Calculated properties

PET-OMAD-S (machine-learned potential) run on Si2SO3 (space group C2) finished: mixing energy relative to SiS2 and SiO2 in the I-42d structure = 56.38 meV atom⁻¹
PBEsol run on SiSO (space group I212121, no. 24) (remark: doubtful: the cell and its end members may not have kept one structure) finished: mixing energy relative to SiS2 and SiO2 in the I-42d structure = 98.98 meV atom⁻¹